| Formula | Symmetry | System | Functional | Calculated band-gap energy [eV] |
|---|---|---|---|---|
| tetragonal Cu2SrBaS2F2 | P4mm | [110], [001] shear strain component = +1.2% | HSE | 2.9 |
| trigonal Sn2AgAuPd | P3m1 | using the PdAuCuSn2 cell parameters | HSE | 0.0 |